Calculated properties

r2SCAN meta-GGA gives AlPO4·2H2O (P21/c) a minimum hydrogen–oxygen bond distance d_min of 0.98 Å, a minimum phosphorus–oxygen bond distance d_min of 1.53 Å and a minimum aluminum–oxygen bond distance d_min of 1.86 Å. r2SCAN meta-GGA predicts that scandium nickel palladium silicide (ScNiPdSi3) (No. 139) has a minimum nickel–silicon bond distance d_min of 2.20 Å, a minimum palladium–silicon bond distance d_min of 2.46 Å and a minimum scandium–silicon bond distance d_min of 2.91 Å. r2SCAN meta-GGA gives thulium cobalt boride (TmCo4B) (No. 191) a minimum cobalt–boron bond distance d_min of 2.04 Å, a smallest cobalt–cobalt separation d_min of 2.40 Å, a minimum thulium–boron bond distance d_min of 2.87 Å and a minimum thulium–cobalt bond distance d_min of 2.87 Å. r2SCAN meta-GGA predicts that intermetallic SrCaLa (No. 129) has a smallest lanthanum–lanthanum separation d_min of 3.72 Å, a minimum calcium–lanthanum bond distance d_min of 3.92 Å and a smallest strontium–strontium separation d_min of 3.98 Å. r2SCAN+rVV10 gives Rb2PtI4Br2 (No. 139) a minimum platinum–bromine bond distance d_min of 2.49 Å, a minimum platinum–iodine bond distance d_min of 2.68 Å and a minimum rubidium–iodine bond distance d_min of 3.85 Å. r2SCAN+rVV10 gives tantalum niobium telluride (Ta5NbTe12) (No. 12) a minimum tantalum–tellurium bond distance d_min of 2.79 Å and a minimum niobium–tellurium bond distance d_min of 2.80 Å. r2SCAN meta-GGA gives barium platinum gallium germanide (BaPt2GaGe) (No. 129) a minimum platinum–germanium bond distance d_min of 2.56 Å, a minimum platinum–gallium bond distance d_min of 2.60 Å and a minimum barium–platinum bond distance d_min of 3.42 Å. r2SCAN meta-GGA predicts that Y2Pt2Si (C2/c) has a minimum platinum–silicon bond distance d_min of 2.52 Å and a minimum yttrium–platinum bond distance d_min of 2.99 Å. r2SCAN+rVV10 predicts that potassium thallium tin telluride (KTlSnTe2) (No. 12) has a minimum tin–tellurium bond distance d_min of 2.86 Å, a minimum thallium–tellurium bond distance d_min of 3.08 Å and a minimum potassium–tellurium bond distance d_min of 3.49 Å. r2SCAN+rVV10 gives AgCuBr2 (Cm) a minimum copper–bromine bond distance d_min of 2.33 Å and a minimum silver–bromine bond distance d_min of 2.70 Å. r2SCAN meta-GGA gives Ba2NdIrO6 (Fm-3m) a minimum iridium–oxygen bond distance d_min of 1.96 Å, a minimum neodymium–oxygen bond distance d_min of 2.30 Å and a minimum barium–oxygen bond distance d_min of 3.02 Å. r2SCAN meta-GGA gives intermetallic LaAu3Ga4 (No. 123) a minimum gold–gallium bond distance d_min of 2.60 Å and a minimum lanthanum–gold bond distance d_min of 3.37 Å. r2SCAN meta-GGA gives intermetallic Fe2IrPt (No. 139) a minimum iron–iridium bond distance d_min of 2.64 Å and a minimum iron–platinum bond distance d_min of 2.64 Å. r2SCAN meta-GGA predicts that BaRh2GeP (No. 107) has a minimum rhodium–phosphorus bond distance d_min of 2.31 Å, a minimum rhodium–germanium bond distance d_min of 2.46 Å and a minimum barium–phosphorus bond distance d_min of 3.43 Å. r2SCAN+U predicts that magnesium manganese oxide (Mg2MnO3) (No. 164) has a minimum magnesium–oxygen bond distance d_min of 2.11 Å and a minimum manganese–oxygen bond distance d_min of 2.21 Å. r2SCAN meta-GGA gives BaSrCaMoO6 (No. 216) a minimum molybdenum–oxygen bond distance d_min of 1.91 Å, a minimum calcium–oxygen bond distance d_min of 2.25 Å, a minimum barium–oxygen bond distance d_min of 2.95 Å and a minimum strontium–oxygen bond distance d_min of 2.95 Å.